{"compound": "Hf₀.₅Zr₀.₅O₂:Al,Ce (antipolar Pbca, Al = 6.25% of cations, Ce = 3.12% of cations, compensating V_O = 1.56% of O sites)", "system": "relaxed lattice parameters and positions (zero stress), one Zr₁₅Hf₁₄Al₂CeO₆₃ SQS, no configurational averaging", "method": "LDA", "remark": "not checked against measurements", "smallest pseudocubic lattice constant [Å]": 4.968, "intermediate axis length of the pseudocubic unit cell [Å]": 5.003, "long-axis lattice parameter of the pseudocubic cell [Å]": 5.170}
{"compound": "diamond (C)", "system": "Mg interstitial defect", "method": "DD-RSH-CAM", "remark": "this charge state isn't settled", "distance between Mg and its nearest neighbor C in the -1 charge state [Å]": 1.82, "distance between Mg and its nearest neighbor C in the -2 charge state [Å]": 1.81}
{"compound": "the aqueous cleavage of the Si-Ge bond of Si(OSiH3)2(GeH3)-GeH3 (a cluster model of SiGe under its native oxide) by HF", "system": "3 further explicit waters, etchant at 1 mol/L, associative path", "method": "PBE0-D3(BJ)/SMD//B3LYP-D4", "remark": "this method missed its lab check; in ωB97M-V/SMD it lies below a neighboring minimum, so is no barrier from that side", "Gibbs energy ΔG of transition state 3 (hydrogen transfer step) with respect to infinitely separated reactants at 25 °C [kJ mol⁻¹]": 35.9}
{"compound": "gas-phase dissociative electron attachment e⁻ + Si(NMe2)(OH) → Si(NMe2) + OH⁻", "method": "r²SCAN-D4//ωB97X-D3(BJ)", "remark": "not checked against measurements", "thermodynamic threshold (T = 0 K) [eV]": 3.35}
{"compound": "Sb-doped Si₃Ge (P-4m2, 6.25% of Ge sites substituted, 7.5×10²⁰ cm⁻³)", "system": "periodically doped ordered alloy, neutral dopants in the -42m-symmetric configuration, cell held at the pristine r2SCAN size and shape", "method": "r2SCAN", "remark": "not checked against measurements", "average Sb nearest-neighbor distance [Å]": 2.566, "deviation of the antimony position from the ideal site [Å]": 0.00, "mean bond distance between the atom to be replaced and its first neighbours in the perfect host crystal [Å]": 2.396}
{"compound": "B-Ta₂O₅", "system": "Bi-on-Ta substitution", "method": "DD-RSH-CAM", "remark": "spin-orbit coupling matters here, and is left out", "trap level Et − Ev (+/0) [eV]": 1.51, "trap depth Ec − Et (+/0) [eV]": 4.15, "trap level Et − Ev (0/2-) [eV]": 3.09, "trap depth Ec − Et (0/2-) [eV]": 2.57}
{"compound": "ZrCp(NMe2)3 adsorbed on amorphous Al2O3 with 7.2 OH per nm²", "system": "molecularly adsorbed at 0.45 per nm²", "method": "r²SCAN+rVV10", "remark": "not checked against measurements; one small patch, and a learned potential made the glass; the surface is metastable, as it has a lower form; at best metastable, as a reacted form is lower in r2SCAN+rVV10; a bond of the surface opens", "binding energy to the surface (negative if bound) [eV]": -1.61}
{"compound": "thermal ALD of Rh on Rh(111) from [RhCl(PF3)2]2, then O2, then CH3OH", "system": "doses: 10 Pa for 2 s then 100 Pa for 10 s then 100 Pa for 10 s, with 5 s purges", "method": "a mean-field microkinetic model on optB88-vdW//rev-vdW-DF2 (worse than guessing on published processes)", "remark": "this model missed its lab check; no growth of Rh, with solid RhO2 favoured; that may be false, as this functional puts deposition too far uphill", "net areal density of Rh atoms added per cycle at 200 °C [atoms/nm²]": 0.00, "net areal density of Rh atoms added per cycle at 300 °C [atoms/nm²]": 0.00}